According to HSE06 hybrid DFT, the sulfur–copper complex (S_O–Cuᵢ) in α-quartz silica (remark: S_O–Cu_i(+2) is lower with its parts further apart; shallow levels aren't counted) has a most positive stable charge state of 2 e.
At the HSE06 hybrid DFT level, the silicon–vacancy complex (SiHf–VO) in ferroelectric orthorhombic hafnium oxide (remark: shallow levels aren't counted) shows a most positive stable charge state of 2 e and a lower limit of the stable charge-state range of -4 e.